First-principles data

crystal & case & theory & minimum Cr-Ru distance from the solute [Å] & Bader charge of the Cr solute [e] & Hirshfeld magnetic moment of the Cr solute [μ_B] & atomic volume of the Cr solute (Voronoi) [Å³] \\
\hline
Cr at the (20-21)[1-210] symmetric tilt grain boundary of hcp Ru & most energetically favourable site, 1 impurity atom per 0.72 nm² & DFT-r2SCAN & 2.67 & 0.87 & 2.65 & 14.8 \\